{"formula": "CaPdBi", "case": "(110) film, about 7 Å thick", "xc": "PBEsol", "remark": "doubtful", "electronic density of states near the Fermi level (within about 0.2 eV) [states/eV per atom]": 0.737}
{"formula": "Y4InSeS2", "sg": "I-4m2, No. 119", "xc": "r2SCAN", "theoretical density [g/cm^3]": 5.272, "average nearest-neighbor distance [Å]": 2.827, "a [Å]": 5.792, "unit cell dimension c [Å]": 11.52, "mean Se–neighbor distance (6 nearest neighbors) [Å]": 2.912, "mean S–neighbor distance (6 nearest neighbors) [Å]": 2.866}
{"formula": "FeIrCo4", "sg": "Pmmm", "case": "(110) surface, 8.2 Å film", "xc": "HSE06", "remark": "not the ground state", "calculated VBM–CBM gap [eV]": 0.00}
{"formula": "Pb2ZnSnSe2Te2", "sg": "P-1, No. 2", "xc": "MACE-MPA-0 (machine-learned potential)", "K0 [GPa]": 38}
{"formula": "(100) La2SnSe5 surface", "sg": "Pbam, No. 55", "case": "8.1 Å thick", "xc": "HSE06", "ionization potential (IP) [eV]": 6.33}
{"formula": "SrCaNF", "sg": "R3m", "case": "(11-20) surface, 10.8 Å film", "xc": "HSE06", "calculated VBM–CBM gap [eV]": 1.56}
{"formula": "TaNbWAl9", "sg": "Fmm2, No. 42", "case": "cadmium substituting for aluminum (Cd(Al)) (next to 8 Al, 2 Nb, 1 Ta and 1 W), 1-in-27 replacement", "xc": "optB88-vdW", "remark": "doubtful: it includes the strain energy of another functional's geometry", "substitutional energy [eV]": 0.89}
{"formula": "La8GeSe4S3", "sg": "R-3m, No. 166", "xc": "PBEsol", "electronic density of states near the Fermi level (within about 0.4 eV) [states/eV per atom]": 0.496, "G_VRH [GPa]": 40.38, "Young's modulus (Voigt–Reuss–Hill average) [GPa]": 103.3, "elastic stiffness coefficient c11 [GPa]": 129.6, "elastic stiffness coefficient c12 [GPa]": 41.32, "elastic stiffness coefficient c13 [GPa]": 62.98}
{"formula": "Pb2Sn2S3Se", "sg": "P4mm", "xc": "HSE06", "calculated VBM–CBM gap [eV]": 0.35}
{"formula": "Ta16AgAu", "sg": "C2/m, No. 12", "xc": "PET-OMat-S (machine-learned potential)", "K0 [GPa]": 185}
{"formula": "(11-20) CoRhF6 surface", "sg": "R-3, No. 148", "case": "7.4 Å thick", "xc": "HISS", "remark": "doubtful: this k-mesh is coarse for a metal", "EA [eV]": 7.20}
{"formula": "V2IrC", "sg": "P6_3/mmc, No. 194", "case": "neutral interstitial oxygen (O(i)), relative to the pure elements, supercell of 32 atoms", "xc": "r2SCAN", "remark": "doubtful", "formation enthalpy [eV]": 0.63}
{"formula": "(010) TiCu3O4 surface", "sg": "Cm, No. 8", "case": "4.4 Å thick", "xc": "r2SCAN", "average nearest-neighbor distance [Å]": 1.833, "slab thickness between the outermost nuclei [Å]": 4.383, "min. internuclear distance [Å]": 1.777}
{"formula": "ScRhCu2", "sg": "P4/mmm", "case": "neutral Rh vacancy, 32-atom cell", "xc": "HSE12s", "electronic density of states near the Fermi level (within about 0.4 eV) [states/eV per atom]": 0.270}
{"formula": "Ta2Nb3CN4", "sg": "P-6m2, No. 187", "case": "oxygen substituting for nitrogen (O(N)) (next to 3 Nb and 3 Ta), 1-in-16 replacement", "xc": "r2SCAN", "electronic density of states near the Fermi level (within about 0.4 eV) [states/eV per atom]": 0.255}
{"formula": "HfWSi", "sg": "Pnma, No. 62", "case": "aluminum substituting for tungsten (Al(W)), 1-in-8 replacement", "xc": "r²SCAN+SOC", "electronic density of states near the Fermi level (within about 0.4 eV) [states/eV per atom]": 0.350}
{"formula": "hafnium tritelluride", "sg": "P2_1/m, No. 11", "case": "niobium substituting for hafnium (Nb(Hf)), 1-in-8 replacement", "xc": "r2SCAN", "electronic density of states near the Fermi level (within about 0.4 eV) [states/eV per atom]": 0.277}
{"formula": "Ta4PtNi", "sg": "P4/mcc, No. 124", "xc": "PET-OMat-S (machine-learned potential)", "volume [Å³ per atom]": 16.7}
{"formula": "ScZr8", "case": "(10-10)-oriented slab, t_film ≈ 7 Å, surface ∥ parent {11-20}_hex", "xc": "mBEEF", "electronic density of states near the Fermi level (within about 0.2 eV) [states/eV per atom]": 1.591}
{"formula": "PbCuF4", "sg": "C2/m, No. 12", "xc": "PBEsol", "formation energy per atom [eV/atom]": -1.88}
{"formula": "(010) Mg2GeSiO6 surface", "sg": "P2_1/c, No. 14", "case": "5.0 Å thick", "xc": "SevenNet-l3i5+D3(BJ) (machine-learned potential)", "E_surf [J/m2]": 1.55}
{"formula": "CsNa2Li3Bi2", "sg": "P3m1, No. 156", "xc": "PBEsol", "G_VRH [GPa]": 4.76, "Young's modulus (Voigt–Reuss–Hill average) [GPa]": 12.88, "elastic stiffness coefficient c11 [GPa]": 33.52, "elastic stiffness coefficient c12 [GPa]": 14.04, "elastic stiffness coefficient c13 [GPa]": 2.79, "elastic stiffness coefficient c33 [GPa]": 28.22}
{"formula": "NaTi5Se8", "sg": "C2/m, No. 12", "case": "neutral vacant selenium site (Va(Se)) (site 3 of 4), supercell of 28 atoms", "xc": "PBEsol", "electronic density of states near the Fermi level (within about 0.4 eV) [states/eV per atom]": 0.754}
{"formula": "Zr3AlC2 MAX phase", "sg": "P6_3/mmc, No. 194", "case": "germanium substituting for carbon (Ge(C)), 6.25% Ge doping", "xc": "r2SCAN", "electronic density of states near the Fermi level (within about 0.4 eV) [states/eV per atom]": 0.278}